Calculated properties

r2SCAN+rVV10 run on monoclinic Mg3Se2S (Cc), (010) slab finished: surface energy = 0.69 J/m2